First-principles data

amorphous InGaZnO4 with 6.9×10¹⁴ OH/cm², MoO2Cl2 adsorbed, in-plane cell area 1.16 nm² by transition-state theory on HSE06-D3(BJ)//r²SCAN+rVV10 (remark: not checked against measurements; one patch of a glass that a learned potential made; the adsorbed molecule has a nearly broken bond; the slab has a lower form) → activation energy of non-dissociative desorption at 250 °C (Arrhenius) 1.96 eV, log10 of the rate constant for non-dissociative desorption in s⁻¹ at 150 °C -4.1, log10 of the rate constant for non-dissociative desorption in s⁻¹ at 250 °C 0.4, log10 of the rate constant for non-dissociative desorption in s⁻¹ at 350 °C 3.4, log10 of the rate constant for non-dissociative desorption in s⁻¹ at 450 °C 5.6
formation of the SiFClBr⁺/I⁻ ion pair in electron collisions with free SiFClBrI molecules by PBE0-D3(BJ)//ωB97X-D3(BJ) (remark: not checked against measurements) → reaction threshold energy from thermochemistry at 0 K 8.27 eV
freestanding anatase-phase (I41/amd) TiO2 nanosheet with (100) faces and 8 cation layers, ε_xx = ε_yy = -2%, clean slab by r²SCAN+rVV10 (remark: not checked against measurements) → effective coordination number in cation layer 1 from the surface, averaged over both faces 4.5, effective coordination number in cation layer 2 from the surface, averaged over both faces 5.7, effective coordination number in cation layer 3 from the surface, averaged over both faces 5.9, effective coordination number in cation layer 4 from the surface, averaged over both faces 5.9
(0001)-oriented hexagonal La2O3 with a hydroxyl-terminated surface carrying 10.0 OH sites per nm², (dimethylamino)trimethylsilane adsorbed, 1.20 nm² supercell, gas pressure 10 Pa by transition-state theory on rev-vdW-DF2//r²SCAN+rVV10 (remark: not checked against measurements; the slab has a lower form; the surface has many forms, and lower ones may exist) → lg θ_eq for molecular adsorption at 250 °C, with no reactions considered -8.3
an isolated pair of neutral H and Rb atoms, lowest electronic state found, positive if the Rb end is positive by scalar-relativistic r²SCAN → electric dipole moment at an internuclear distance of 1.2 Å 1.56 D, electric dipole moment at an internuclear distance of 1.3 Å 2.29 D, electric dipole moment at an internuclear distance of 1.4 Å 3.02 D, electric dipole moment at an internuclear distance of 1.5 Å 3.72 D, electric dipole moment at an internuclear distance of 1.6 Å 4.37 D, electric dipole moment at an internuclear distance of 1.8 Å 5.53 D
oxygen vacancy in amorphous indium–gallium–zinc oxide (In:Ga:Zn atomic ratio 4:2:3), realization no. 5 of the 168-atom cell by HSE06 (relaxed in HSE06) + transition-state theory with r²SCAN prefactors (remark: a learned potential made the glass; not checked against measurements) → trap-limited defect diffusivity at 100 °C as log10(D in cm²/s), E_F at the CBM, trapping in charge state 0 -21.9, trap-limited defect diffusivity at 200 °C as log10(D in cm²/s), E_F at the CBM, trapping in charge state 0 -17.5, trap-limited defect diffusivity at 300 °C as log10(D in cm²/s), E_F at the CBM, trapping in charge state 0 -14.6, trap-limited defect diffusivity at 400 °C as log10(D in cm²/s), E_F at the CBM, trapping in charge state 0 -12.6
tetragonal Pd2Be [I4/mmm, No. 139] by PBEsol (remark: not checked against measurements) → total Fermi surface area, summed over both spins 35.4 Å⁻², Fermi velocity averaged over the Fermi surface 8.76 ×10⁵ m/s, Fermi-level DOS per atom 0.348 states/(eV atom)
monoclinic CuAl [C2/m, No. 12], (110) surface, outer planes as cut: Cu/Al/Cu/Al at depths of 0.0/0.2/0.6/1.0 Å, axes: 12.1 × 4.1 × 6.9 Å by RPBE//rev-vdW-DF2 (remark: not checked against measurements) → surface energy (at mid-range chemical potentials) 1.4 J/m2
polar orthorhombic Hf0.5Zr0.5O2 containing Sn on 6.25% of cation sites and uncompensated V_O on 3.12% of O sites, stress-free, one SQS (Hf15Zr15Sn2O62), homogeneous switching, polar layers become spacers and spacers become polar by r²SCAN+rVV10 → average anion displacement during polarization switching, measured against the cations 0.535 Å, average effective charge carried by an anion during switching -1.97 e
one H atom captured in an O vacancy in a-InGaZnO_x (In:Ga:Zn = 2:3:1) by HISS (remark: a learned potential made the glass; not checked against measurements; leaves out levels buried in the valence band; some of its traps are shallow in r2SCAN, and may ionise in a larger cell) → σ(occupied KS defect level) over sites, q = -1 0.48 eV
the reaction Si2H6* + Cl* → SiH3SiH2* + HCl* on Si-terminated NiSi2(111) by RPBE//rev-vdW-DF2 (remark: not checked against measurements) → energy of reaction with all species adsorbed separately 0.56 eV
Al-substituted 3C-SiC (F-43m) at a doping level of 3.0×10²¹ atoms/cm³ (6.25% of C lattice positions), neutral dopants in a periodic supercell, undoped r2SCAN lattice parameters, without SOC by TASK on r²SCAN geometries (remark: not checked against measurements; its carriers are neither clearly free nor bound; the valence band edge is ill-defined) → calculated mean energy of the second-lowest majority-spin impurity band in the gap (above the valence band edge) 1.13 eV, calculated bottom of the second-lowest majority-spin impurity band in the gap (above the valence band edge) 0.74 eV, calculated top of the second-lowest majority-spin impurity band in the gap (above the valence band edge) 1.50 eV, filling of the second-lowest majority-spin impurity band in the gap 98 %, share on Al of the second-lowest majority-spin impurity band in the gap 20 %, projected weight on the aluminum dopant's neighbours of the second-lowest majority-spin impurity band in the band gap 29 %
single Cr atom on freestanding 1T-SnS2 monolayer with two S vacancies at nearest sites on opposite faces by r²SCAN+rVV10 (remark: not checked against measurements) → cross-layer diffusion barrier starting at the landing site 1.74 eV, through-sheet diffusion barrier from the deepest site 2.83 eV
Ru [P63/mmc], interstitial B at the I1 stacking fault on (0001) by PBEsol on r²SCAN geometries (remark: not checked against measurements) → ΔE_seg, most favourable site in the fault, negative values favouring segregation -0.819 eV
the gas-phase reaction La(NEtMe)3 + NH3 → La(NH2)(NEtMe)2 + HNEtMe by transition-state theory on PBE0-D3(BJ) (remark: not checked against measurements; the saddle lies below the separated products; the reactants first form a complex; the barrier from the reactants' complex may be much higher) → log10 of the pseudo-first-order rate constant in s⁻¹ at 100 Pa of co-reactant and 300 °C 6.3, log10 of the pseudo-first-order rate constant in s⁻¹ at 100 Pa of co-reactant and 400 °C 5.7
surface reaction NH2* + O* ⟶ NH* + OH* on the Pt(111) slab by harmonic transition-state theory on optB88-vdW//rev-vdW-DF2 (remark: the same calculation in rev-vdW-DF2 missed its lab check on barriers) → 200 °C forward rate constant per site at unit coverages, log10(k/s⁻¹) 3.8, 300 °C forward rate constant per site at unit coverages, log10(k/s⁻¹) 5.5, 400 °C forward rate constant per site at unit coverages, log10(k/s⁻¹) 6.6, log10 k_b (s⁻¹ per site, unit coverages) at 300 °C 4.5